First-principles data

Within r2SCAN, a Ga atom (bonded to 4 O; 2.40 Å from the defect) at interstitial H (charge -1; as a hydroxyl; nearest metals Ga at 2.3 Å, Ga at 2.4 Å, Ga at 2.6 Å, Ga at 2.7 Å and Zn at 3.1 Å) in amorphous Ga-Zn mixed oxide with a molar Ga-to-Zn ratio of 5:1 (remark: not checked against measurements; a learned potential made the glass; metals trap two of the electrons; without the cell's charged background, about 0.2 eV higher per unit of positive charge; with the core hole its sign may differ) is found to have a Ga 1s binding energy shift in the initial-state approximation, relative to the Ga mean in the pristine film of 0.03 eV and a defect-induced initial-state shift in the Ga 1s binding energy of the same atom of 0.07 eV.